DFT results

GLLB-SC gives HfSi5C6 (P3m1, #156) an electron effective mass of 1.56 m_0.
revPBE predicts that CdTiSi2O7 (C2, #5) has an electron effective mass of 2.08 m_0.
PBEsol gives TeGeO4 (Cmmm, #65) an electron effective mass of 0.86 m_0.
LDA gives ordered AlP0.5As0.5 (P3m1, #156) an electron effective mass of 0.32 m_0.
PBEsol gives Cd3Zn4S4Se3 (R3m, #160) an electron effective mass of 0.11 m_0.
PBE predicts that strontium mercury phosphide (Sr2HgP2) (Ibam, #72) has an electron effective mass of 0.75 m_0.
PBEsol gives Ti2N2O (Cmc21) an electron effective mass of 0.92 m_0.
GLLB-SC predicts that tungsten sulfide (WS2) (P63/mmc, #194) (uniaxial [1-100] strain of -0.75%) (remark: doubtful) has an electron effective mass of 0.51 m_0.
PBE predicts that CsGeI3 (P4/mbm, #127) (in the CsSnI3 lattice) has an electron effective mass of 0.17 m_0.
PBEsol predicts that CsSb2Se4 (P-1, #2) (biaxially strained by +1% in the (001) plane) (remark: doubtful) has an electron effective mass of 0.57 m_0.
r2SCAN predicts that Li6SbBi (R-3m, #166) (biaxially strained by +1% in the (0001) plane) has an electron effective mass of 0.34 m_0.
PBE predicts that BaSr2MgGe2O8 (P-3m1) has an electron effective mass of 0.38 m_0.